Calculated properties

Ca2LaNbO6 (Pc), Hf substituting for Nb, 1 in 4
functional: r²SCANh
calculated largest energy gap near the Fermi level: 3.709 eV
calculated energy of the lowest unoccupied state relative to the highest occupied state: 1.266 eV
net μ_spin per cell: 1 μ_B
max. atomic spin moment ms: 0.627 μ_B

Zn8S4Se3Te (Pmm2, #25), neutral vacancy on the selenium sublattice (V_Se) (site 2 of 2), 32-atom simulation cell
functional: HSE
calculated largest energy gap near the Fermi level: 1.995 eV
calculated energy of the lowest unoccupied state relative to the highest occupied state: 1.995 eV

hexagonal InGaO3 (P6_3/mmc, #194), phosphorus substituting for gallium (P_Ga), 16.7% P-doped
functional: HSE
calculated largest energy gap near the Fermi level: 2.485 eV
calculated energy of the lowest unoccupied state relative to the highest occupied state: 0.000 eV
measured: undoped InGaO3 (β-Ga2O3 type, C2/m): band gap 3.3 eV (approximate)

Pb3Zn2S5 (Cm, #8)
functional: sX-LDA
calculated largest energy gap near the Fermi level: 1.158 eV
calculated energy of the lowest unoccupied state relative to the highest occupied state: 1.158 eV